| compound | symmetry | case | functional | remark | result |
|---|---|---|---|---|---|
| α-quartz SiO2(0001) with 9.7 geminal silanols per nm², then modified (added HCl: 0.7 per nm²) | - | recoil ejection of HCl from the surface, kick along the outward normal to the group HCl as a whole, which has no covalent bonds to the surface and whose Cl is outermost, 1.44 nm² cell at 0 K | r2SCAN molecular dynamics | not checked against measurements | estimated residual outward kinetic energy of HCl after escape, for a recoil energy of 0.4004 eV 0.01 eV; estimated residual outward kinetic energy of HCl after escape, for a recoil energy of 0.4283 eV 0.03 eV; estimated residual outward kinetic energy of HCl after escape, for a recoil energy of 0.6426 eV 0.21 eV; estimated residual outward kinetic energy of HCl after escape, for a recoil energy of 1.071 eV 0.61 eV |
| an isolated pair of neutral C and Ir atoms | - | lowest electronic state found, head-on collision, by centre-of-mass energy | scalar-relativistic Hartree-Fock | not checked against measurements; lacks spin-orbit coupling, which matters here | distance of closest approach at 1 eV 1.343 angstrom; distance of closest approach at 3 eV 1.304 angstrom; distance of closest approach at 10 eV 1.190 angstrom; distance of closest approach at 30 eV 1.038 angstrom; distance of closest approach at 100 eV 0.839 angstrom |
| Al-doped monoclinic HfO2 (P21/c) with Al on 6.25% of cation sites and charge-compensating vacancies on 1.56% of O sites | - | clamped to the polar phase's (001) plane at +2% biaxial strain, in its own lowest orientation, one quasi-random Hf30Al2O63 cell | HSE06 on r2SCAN+rVV10 geometries | not checked against measurements | calculated electronic band gap (counting any defect levels) 5.70 eV |
| amorphous phase of In-Ga-Zn-O with 4:1:1 cation stoichiometry | - | In atom (bonded to 6 O; 2.63 Å from the defect) at interstitial H (charge -1; as a hydroxyl; nearest metals Ga at 2.5 Å, In at 2.6 Å, In at 2.7 Å, Ga at 2.8 Å and In at 3.1 Å) | LAK on r2SCAN geometries | such values missed their lab check, which had only other elements; a learned potential made the glass; metals trap two of the electrons, and in HSE06 such forms are almost never as stable as charge +1; includes a lasting rearrangement of the glass | ¹¹⁵In quadrupolar coupling constant C_Q 136 MHz |
| cubic KB6 | Pm-3m | r2SCAN structure | r2SCAN + Boltzmann transport with a constant mean free path | not checked against measurements | Δρ⊥/ρ0 (orbital, averaged over three axes, Bλ = 100 T·nm) 0.31 %; Δρ⊥/ρ0 (orbital, averaged over three axes, Bλ = 1000 T·nm) 14 %; orbital magnetoresistance with field parallel to current (average of three axes, B times mean free path = 100 T nm) 0.13 %; orbital magnetoresistance with field parallel to current (average of three axes, B times mean free path = 1000 T nm) 2.9 % |
| Mo(110) (clean surface) | - | MoO2Cl2 adsorbed on a full inhibitor layer of hexanethiol (bound by HexSH → C6H13* + S* + ½ H2; 2.6 per nm²), less one molecule per cell,, 1.54 nm² cell | transition-state theory on optB88-vdW//r2SCAN+rVV10 | not checked against measurements; the inhibitors move aside, over an unknown barrier; with estimated vibrations | Arrhenius activation energy Ea,des for desorption of the intact molecule, T = 400 °C 4.11 eV; 250 °C rate constant for desorption as the intact molecule, as log10(k/s⁻¹) -21.4; 400 °C rate constant for desorption as the intact molecule, as log10(k/s⁻¹) -12.6; 550 °C rate constant for desorption as the intact molecule, as log10(k/s⁻¹) -7.0 |
| orthorhombic Ni5Al3 | Cmmm | 0.2 at.% excess Ni, with the a axis shorter than b | PBEsol + dilute-defect thermodynamics | the same calculation in r2SCAN missed its lab check on diffusion in compounds; a lower form of the defect may exist | Q_eff ∥ c (300 °C, Ni antisite-vacancy pair, formation + migration) 2.82 eV |
| single O2 molecule in an interstitial position in amorphous InGaZnO4 | - | Fermi level at the conduction band minimum, against O2 gas | DFT (r2SCAN) | a learned potential made the glass; not checked against measurements, and a related check on crystals missed; without dispersion | standard deviation of the defect formation energy over void-adjacent sites (q = 0) 0.38 eV; standard deviation of the defect formation energy over void-adjacent sites (q = -1) 0.30 eV; standard deviation of the defect formation energy over void-adjacent sites (q = -2) 0.38 eV |
| amorphous phase of In-Ga-Zn-O with 4:2:3 cation stoichiometry | - | In atom (bonded to 5 O; 3.09 Å from the defect) at an O vacancy holding one H (charge +1; as H on metal; the missing O was bonded to 3 In and 1 Zn; nearest metals In at 1.9 Å, Zn at 2.0 Å, In at 2.5 Å, In at 3.1 Å and Zn at 3.5 Å) | DFT (r2SCAN) | such values missed their lab check, which had only other elements; a learned potential made the glass | ¹¹⁵In quadrupolar coupling constant C_Q -293 MHz; quadrupole asymmetry parameter η 0.85 |
| β-Si3N4(0001) with 6.0 NH2 and 6.0 NH per nm² | - | Hf atom (in AlCl2H5HfN3; bonded to 3 N, and to 4 N of the surface) of the adsorbed product of the step Hf-N-H* + AlCl3 → Hf-N-AlCl2* + HCl (earlier: HfCl4 binds at N-H and loses Cl as HCl, then NH3 replaces the grafted group's Cl with NH2, releasing HCl (three times)), coverage 0.67 per nm² | HSE06 ΔSCF on r2SCAN+rVV10 geometries | its lab check passed, but had no case like this; its calibration, in a metal, may not carry over; the product may have lower forms; less sure for a transition metal in a compound | Hf 4f7/2 core-electron binding energy (CEBE) from the adsorbate-free substrate's vacuum level on a scale anchored to one measured line 19.29 eV |
| monoclinic HfZrO4 | Pc | interstitial copper atom (Cu_i), an ordered alloy, in the lowest form on its migration path | DFT (r2SCAN) | a rival form or path lies close; not checked against measurements | relaxation volume of the defect with charge +1, electron chemical potential at the VBM 8.9 Å^3; defect relaxation volume in charge state +1 at EF = E_CBM 11.0 Å^3 |
| w-Al0.75Sc0.25N:Y with Y at 2.08% of cation sites | - | stress-free, one quasi-random Al35Sc12YN48 cell, single domain | r2SCAN+rVV10 | - | clamped-ion term e33^(0) -0.50 C/m²; internal-strain term of e33 2.74 C/m²; clamped-ion elastic stiffness constant c33 383 GPa |